Calculated properties

TiGeO4 (No. 12), C2/m order with 25% unlike pairs
functional: HSE06 hybrid DFT
onset of strong absorption (10 per μm): 4.896 eV
reflectance at 589 nm: 12.95 %
refractive index at 589 nm: 2.124
extinction coefficient at 589 nm: 0.000
refractive index at 193 nm: 2.185
extinction coefficient at 193 nm: 1.074

Pt4Rh2NiAl7 (No. 12)
functional: DFT-LDA
remark: doubtful: it includes the strain energy of another functional's geometry
energy of formation: -0.97 eV per atom